Within HSE06 on r2SCAN geometries, an O atom (bonded to 2 In and 1 Ga; 3.04 Å from the defect) at an O vacancy (charge 0; the missing O was bonded to 3 In and 1 Zn; nearest metals Zn at 1.7 Å, In at 1.8 Å, In at 2.6 Å, In at 3.1 Å and In at 3.3 Å) in amorphous InGaZnO4 (cooled at 3 K/ps) (remark: such values missed their lab check; a learned potential made the glass) is found to have a quadrupole coupling C_Q of ¹⁷O of 6.05 MHz.